DFT results

With r²SCAN+rVV10, we obtain for a C atom (in C5H2F6O2; bonded to 2 C and O) of reacted hexafluoroacetylacetone (enol) (inserted into a surface Si-Si bond) on OH/H-terminated Si(100)-(2×1) (one of each per dimer, all OH on the same side of the dimer row) (surface coverage 0.85 nm⁻²) (remark: other products may be lower) a smallest bond length d(C–C) of 1.33 Å, a longest C–C bond length of 1.51 Å, a C–O bond length of 1.35 Å and a vertical distance above the highest heavy atom of the adsorbate-free surface of 1.6 Å.